Simulation summary

optB88-vdW on rev-vdW-DF2 geometries predicts that an ordered monolayer of the aminosilane C16H21NSi (O-H* + R-SiMe2(NMe2) → O-SiMe2R* + HNMe2, R = biphenyl-4-yl) on α-quartz SiO2(0001) with 9.7 geminal silanols per nm² (remark: this kind of calculation missed its lab check; at one density or more, includes a rearrangement of the surface) has a surface density that minimises the energy per adsorbed molecule (1.95, 2.44 and 3.25 compared) of 1.95 molecules/nm².

rev-vdW-DF2 predicts that tBuCOOH adsorbed on Ru(0001), with a quarter layer of O in hcp hollows (2×2) (coverage 0.99 per nm², intact) (remark: not checked against measurements) has an electronic adsorption energy ΔE_ads, exothermic negative of -1.35 eV.

PBEsol ΔSCF on HSE06 geometries predicts that a Hf atom (bonded to 5 O at 1.94 to 2.15 Å; 2.2 Å from the defect's centre; 0.8 Å into the amorphous HfO2 from the interface) at an O vacancy (charge +1; spin moment 1 μB; 2.7 Å into the amorphous HfO2 from the interface) in a stack of a-HfO2-coated a-SiO2 (remark: atoms' shifts narrowly missed their lab check; one small model of the interface; the mean of any spin-split line; includes a wider rearrangement of the stack; includes a move of the unpaired electrons, which photoemission may not show; the frozen core made Hf's shifts 21% too large in test molecules) has a core-level shift (CLS) of Hf 4f from its mean binding energy inside the pristine (defect-free) amorphous HfO2 of -0.14 eV.

HSE06 gives an interstitial Zn atom (Zn_i) in wurtzite gallium(III) nitride (charge +2) a minimum principal value of the onsite force-constant tensor Φ_ii of the zinc atom of 10.3 eV/Å², an on-site force constant of Zn along the intermediate principal axis of 16.4 eV/Å² and an on-site force constant of Zn along the stiffest direction of 16.4 eV/Å².

ωB97X-D3(BJ) predicts that TaCl5 + CH3CH(CH3)OH → Ta(CH3CH(CH3)O)Cl4 + HCl (protonolysis, gas phase) has a d(Ta–O) of the new bond in the first product of 1.82 Å, a Ta–O Mayer bond order in the first product (new bond) of 1.33, a Hirshfeld atomic charge of tantalum in product 1 of 0.67 e, a r_H–Cl (new bond in product 2) of 1.28 Å and a H–Cl Mayer bond order in the second product (new bond) of 0.99.

rev-vdW-DF2 predicts that the reaction AlH(N(CH3)2)* → Al(N(CH3)2)* + H* on Al-terminated Al3Ta(110) has a breaking Al-H bond distance at the TS of 3.30 Å, a magnitude of the imaginary frequency at the transition state in the rigid-slab approximation of 351 1/cm, a net Bader charge of the adsorbate at the transition state of -1.00 e and a ΔE_ZPE‡ for the forward reaction of -0.04 eV.

rev-vdW-DF2 predicts that CH2C(O)CHCCH adsorbed on Mo(110) has a closest C(ads)–Mo(surf) contact of 2.14 Å, a closest O(ads)–Mo(surf) contact of 2.10 Å, a longest intra-adsorbate C-C bond length of 1.45 Å and a C–O bond length in the adsorbate of 1.38 Å.

r2SCAN predicts that O at an interstitial site in a-InGaZnO4 (charge 0, as a peroxide ion, with O bonded to In at 2.12 Å, In at 2.16 Å, and O bonded to In at 2.11 Å) (remark: a learned potential made the glass) has a d_O–O of 1.481 Å, a harmonic wavenumber of the highest localised defect vibration (host immobilised) of 879 1/cm and a ⟨q_Bader⟩ of those O atoms of -0.70 e.